Computed values

clean surface of Al2O3 in the amorphous phase, Cl atom (bonded to Si, and to Al of the surface) of intact adsorbed SiMe3Cl, coverage 0.90 × 10¹⁴ cm⁻² by r²SCAN+rVV10 (remark: one small patch, and a learned potential made the glass; at best metastable, as a reacted form is lower) -> Cl-Si bond distance 2.16 angstrom, r(Cl_ads–Al_surf) 2.43 angstrom, height z (z = 0 at the top heavy atom of the adsorbate-free surface) 1.9 angstrom